Calculated properties

[DFT (PBEsol)] Al4 Pd2 Sc1 (R-3m): density = 5.33 g/cm³, energy above competing phases = 47 meV/atom, states at Fermi level = 0.24 per eV per atom